Simulation summary

[optB88-vdW//rev-vdW-DF2] SiHF3(ads) → SiHF2(ads) + F(ads) on Ti5Si3(0001) with mixed Si/Ti termination (remark: the same calculation in rev-vdW-DF2 missed its lab check; the program warned about an electronic state; the barrier may be too low, as DFT didn't follow the whole path; it probably has a faster way to split): activation barrier from the adsorbed reactant = 0.20 eV, energy of the transition state relative to the gas-phase reactant = -1.65 eV
[transition-state theory on HSE06-D3(BJ)//r2SCAN+rVV10 with a CCSD(T) cluster correction] α-cristobalite SiO2(101) with a single-silanol density of 4.9 nm⁻², reaction O-H* + AlH3(NMe3) → O-AlH2(NMe3)* + H2 (first ligand exchange), lateral cell size 1.63 nm² (remark: r2SCAN+rVV10 missed its lab check on barriers; this method's largest rise lies between other states): log10 of the rate constant of crossing the barrier in s⁻¹ (from the adsorbed state, 300 °C) = 8.1, log10 of the rate constant of crossing the barrier in s⁻¹ (from the adsorbed state, 400 °C) = 8.6
[LAK on r2SCAN geometries] crystalline silicon (Fd-3m) doped to 1.5×10²¹ cm⁻³ with substitutional cadmium (3.12 atomic percent), regularly spaced neutral dopants, constrained to the pristine r2SCAN cell, no SO coupling (remark: not checked against measurements; its carriers are neither clearly free nor bound; the valence band edge is ill-defined): shift on doping of the lowest level into which the valence band edge splits = -0.619 eV, spectral weight of the lowest level into which the valence band edge splits = 35 %, shift on doping of the second-lowest level into which the valence band edge splits = 0.644 eV, spectral weight of the second-lowest level into which the valence band edge splits = 60 %
[BEEF-vdW on rev-vdW-DF2 geometries] bare CoSi2(111), ending in a Si-Co-Si trilayer, ordered monolayer of the thiol C12H26S (R-SH → RS* + ½ H2, R = dodecyl) (remark: not checked against measurements; a small difference, which magnifies errors): reaction energy per added molecule (on going from 3.28 to 4.10 per nm², negative if favourable) = -0.8 eV, reaction energy per added molecule (on going from 4.10 to 5.47 per nm², negative if favourable) = 3.4 eV
[DD-r2SCAN] cubic MgO (Fm-3m), Au substitutional on Mg, N↑ − N↓ equivalent to 1 μB at q = 0 and 0 μB at q = -1 (remark: such values missed their lab check): vertical emission energy if radiative (electron capture at charge 0) = 2.57 eV, vertical photoionization energy (electron release from charge -1) = 5.53 eV, vertical emission energy if radiative (hole capture at charge -1) = 3.09 eV, vertical photoionization energy (hole release from charge 0) = 6.05 eV
[DD-PBE0 on HSE06 geometries] alpha-Al2O3 (R-3c), Ca on Al's site next to Cl on O's site, charge +1, spin 1/2, about C1 symmetry, nucleus: Ca with 7 O at 2.09 to 2.86 Å and 1 Cl at 2.51 Å, part of the defect, 4.0 Å from the atom with the most spin: quadrupole coupling eQVzz/h of ⁴³Ca = -5.32 MHz, net spin on the atom (in its Voronoi cell) = 0.015 electrons
[HSE06] cubic GaSb, Li interstitial, μ_i = μ_i(pure element) for every species (remark: an unsure finite-size correction; a lower state may be missing; not checked against measurements): formation energy with Fermi level in mid gap = -0.31 eV, most stable charge with Fermi level in mid gap = 1 e, formation energy with Fermi level at valence band top (charge +1) = -0.75 eV
[RPBE on r2SCAN geometries] cubic HfC (Fm-3m), Ni impurity, element-rich limits at μ_i = μ_i(pure element) or where a vacancy formation energy reaches zero, other compounds neglected (remark: not checked against measurements): equilibrium activation energy of diffusion as an interstitial, from its most stable site (Hf-rich) = 3.90 eV, equilibrium activation energy of diffusion as an interstitial, from its most stable site (C-rich) = 2.78 eV
[PBEsol] perovskite BaZrO3 with 1 W for Zr and 1 Ba vacancy in 8 formula units, lowest arrangement found, stress-free, space group R3m, pseudocubic axes a ≤ b ≤ c (remark: not checked against measurements; includes local shifts around the defects): mean polar displacement of Zr along a = 0.039 Å, mean polar displacement of Zr along b = 0.039 Å, mean polar displacement of Zr along c = 0.039 Å, ionic polarization from formal charges = 9.9 μC/cm²
[r2SCAN+rVV10] bare (110) face of InP, reaction AsH3(g) → AsH2* + H* (dissociative adsorption; AsH2 goes to the In atom and H to the P atom) at two top atoms that face each other across a trough (bare In and bare P), lateral cell size 1.47 nm² (remark: this method missed its lab check on barriers): activation barrier (from the adsorbed state) = 0.29 eV, transition-state energy (relative to the separated reactants) = -0.36 eV, reverse barrier = 0.40 eV
[HSE06 on r2SCAN geometries] Si (Fd-3m) with Be on 1.56% of the Si sites (7.7×10²⁰ cm⁻³), periodic array of neutral dopants, at the undoped r2SCAN lattice, no spin-orbit coupling (remark: this method missed its lab check): optical effective mass of the holes = 0.401 m_e, unscreened plasma energy = 2.31 eV
[HSE06] a regular Ge-Ge bond near the interface of GeO2 on Ge(001) (model 2), 0.3 Å into the Ge from interface 1, at a site bonded to 3 Ge + 1 O, Fermi level at the VBM of Ge (remark: one site in one model; not checked against measurements): formation energy from the neutral site as built (charge +2) = 1.82 eV, formation energy from the neutral site as built (charge 0) = 0.00 eV
[PBEsol on HSE06 geometries] monoclinic ZrO2, C substitutional on O adjacent to a Si substitutional on Zr, charge -1, spin 1/2, on the O site with 4 Zr at a mean 2.21 Å, about C1 symmetry, nucleus: Zr with 6 O at 2.03 to 2.35 Å and 1 C at 2.35 Å, 2.35 Å from the atom with the most spin (remark: this charge is never the stable one; the isotropic part lacks core polarization): axial ⁹¹Zr hyperfine coupling b (A∥ = a + 2b) = -3.68 MHz
[HISS] β-Ga2O3, Re substitutional on Ga, at the Ga site with 6 O neighbors (average distance 2.00 Å), spin moment 2 μB in the +2 charge state and 3 μB in the +1 charge state (remark: such values missed their lab check): vertical emission energy if radiative (electron capture at charge +2) = 2.10 eV, vertical photoionization energy (electron release from charge +1) = 4.29 eV
[r2SCAN+rVV10] rock salt ZnO with Na on 4.17% of the cation sites and In on 4.17% of the cation sites, stress-free, one quasi-random Zn44Na2In2O48 cell: effective coordination number of O = 5.9, mean bond length of O = 2.135 Å
[r2SCAN+rVV10] bare NiSi(010), in the setting Pnma, whose b is the shortest axis, surface Si atom (bonded to 4 Ni and Si, and to C of the adsorbate; 0.1 Å above the adsorbate-free surface's top heavy atom) beside intact adsorbed Cr(CO)6, coverage 0.89 per nm² (remark: the thin slab distorts; the surface is metastable, as it has a lower form; at best metastable, as a reacted form is lower): shortest bond length Si-Ni = 2.27 Å, longest bond length Si-Ni = 2.51 Å, bond length Si-Si = 2.56 Å, bond length Si-C (to the adsorbate) = 1.88 Å